DFT results

When Na$_{3}$MoS$_{3}$ [C2/m] is calculated with r2SCAN, the volume is 22.9 Å³ per atom. We ran HSE06 on Tl$_{4}$Ca$_{3}$O$_{9}$ [C2/m] and found that its volume is 13.8 Å³ per atom. When Li$_{3}$RhIn$_{2}$ [P$\bar{3}$m1] is calculated with r2SCAN, the volume is 16.6 Å³ per atom. We ran r2SCAN on Ca$_{6}$La$_{2}$O$_{9}$ [P$\bar{3}$1m] and found that its volume is 15.6 Å³ per atom. We ran PBE on Ti8N [P-3m1] and found that its volume is 15.9 Å³ per atom. When CsRb2KCl4 [I4/mmm] is calculated with r²SCAN+rVV10, the volume is 30.1 Å³ per atom. We ran PBEsol on Mn$_{2}$Hg$_{15}$S$_{3}$ [P$\bar{6}$m2] and found that its volume is 22.3 Å³ per atom. When Nb2BS2 [R-3m] is calculated with PBE, the volume is 16.6 Å³ per atom.